First-principles data

| compound | symmetry | case | functional | remark | result |
|---|---|---|---|---|---|
| Na2HPO4 | P21, monoclinic | Cl at the O position (ClO) (site 4 of 4), 1 in every 16 substituted | optB88-vdW | - | net spin moment of the cell 0.999 μB; largest spin moment on one atom 0.256 μB |
| HfTi2N3 | P-3m1, trigonal | - | GGA-PBEsol | - | elastic constant C33 493.0 GPa; elastic constant C44 213.6 GPa; Poisson's ratio (Hill average) 0.234; longitudinal speed of sound in a polycrystal 7.817 km/s; transverse speed of sound in a polycrystal 4.605 km/s; elastic Debye temperature 704.7 K |
| Co2AgCu4 | C2/m | (100) surface, 5.3 Å film | vdW-DF-C09 | doubtful: it includes the strain energy of another functional's geometry | surface energy 2.54 J/m² |
| Ge2N2O | Cm, monoclinic | F at the O position (FO), 1 in every 6 substituted | GGA-PBEsol | - | substitution energy 1.37 eV |
| Li2NbSbO6 | R3, rhombohedral | neutral Nb vacancy defect (VNb), 40-atom supercell, referenced to the pure elements | GGA-PBE | - | defect formation energy 16.97 eV |
| Sc6InN7 | Immm | neutral Sc vacancy (site 1 of 3), 28-atom cell | GGA-PBE | - | mean outward shift of the defect site's first shell of neighbours 0.148 Å; largest shift of a host atom 0.155 Å |
| Al3PSb2 | Imm2, orthorhombic | Si at the Al position (SiAl) (next to 2 P and 2 Sb), dopant: Si, 6.67% | PBE0 | doubtful | theoretical widest gap near the Fermi level 1.050 eV |
| GaAl3O6 | R-3 | neutral Al vacancy (site 1 of 2), 40-atom cell | GGA-PBE | - | net spin moment of the cell 3 μB; largest spin moment on one atom 0.265 μB |